Crystal, Space group, Case, Theory, Remark, Result
SnSSe, -, "2D sheet, cell parameters taken from WSSe", HSE06, doubtful: this k-mesh is coarse for a metal, work function 5.62 eV
rhombohedral AlScZnO4, R3m, -, MACE-MPA-0+D3(BJ) (machine-learned potential), -, volume 11.4 Å³ per atom